First-principles data

crystal; space group; case; method; remark; result
wurtzite GaN; P63mc, no. 186; (Li_Ga + B_Ga) complex, charge -1, C1 symmetry, local vibrational mode: the 6th highest of 9, in a phonon gap; DFT (r2SCAN); -; "share of the mode's kinetic energy (on an N 1.60 Å from the defect's B) 0.24; share of the mode's kinetic energy (on the defect's B) 0.23; share of the mode's kinetic energy (on an N 1.67 Å from the defect's B) 0.12; share of the mode's kinetic energy (on an N 1.65 Å from the defect's B) 0.12; share of the mode's kinetic energy (on an N 1.66 Å from the defect's B) 0.09; angle of the motion from the c axis (for the defect's B) 50 degrees"
3C-SiC; -; N_i, 3C polytype, charge -1, C1 symmetry, local vibrational mode: the 2nd highest of 2, mostly of atoms other than the defect's N; DFT (r2SCAN); may lie within the host's longitudinal optical band; "share of the mode's kinetic energy (on a C 1.43 Å from the defect's N) 0.59; share of the mode's kinetic energy (on a nearby Si) 0.09; share of the mode's kinetic energy (on the defect's N) 0.08; share of the mode's kinetic energy (on a Si 1.61 Å from the defect's N) 0.05"